We ran GAM on monoclinic SnPb4SeTe4 (C2/m) and found that its energy of mixing from Pb5SeTe4 and Sn5SeTe4 in the C2/m structure is -0.838 meV/atom.